BiFeO3(11-20)/SrTiO3(110) by r²SCAN+rVV10 => interfacial work of separation 2.72 J/m2, shortest film–substrate distance 1.91 angstrom, interface dipole potential step ΔV 0.60 eV
Ho(10-10) on cubic ZnS(100) by r²SCAN+rVV10 with HSE06 band edges (remark: this method failed a lab check: a barrier's change between two metals on one substrate; 4f levels left out) => Schottky barrier Φn 1.39 eV, Schottky barrier Φp 2.01 eV
ZnTe(110)/CuGaTe2(110) interface by HSE => band offset VBM(ZnTe) − VBM(CuGaTe2) -0.43 eV
Fddd Sc2S3(001) on P42/nmc HfO2(100) by r²SCAN+rVV10 with HSE06 band edges => band offset VBM(Sc2S3) − VBM(HfO2) 2.45 eV, band offset CBM(Sc2S3) − CBM(HfO2) -1.93 eV
Tm(10-10) on Gd3NbO7(010) by r²SCAN+rVV10 with HSE06 band edges (remark: this method failed a lab check: a barrier's change between two metals on one substrate; 4f levels left out) => Schottky barrier Φn 0.52 eV, Schottky barrier Φp 3.74 eV
KYS2(10-14)/ZnSnSb2(110) interface by r²SCAN+rVV10 with HSE06 band edges => band offset VBM(KYS2) − VBM(ZnSnSb2) -1.88 eV, band offset CBM(KYS2) − CBM(ZnSnSb2) 1.01 eV
a-BScO3 gate dielectric on 4H-SiC by dielectric-dependent PBE0 (remark: a learned potential made the glass) => calculated band gap of the dielectric 7.491 eV
YRh2/Si(110) by r²SCAN => interface energy per unit area -0.94 J/m2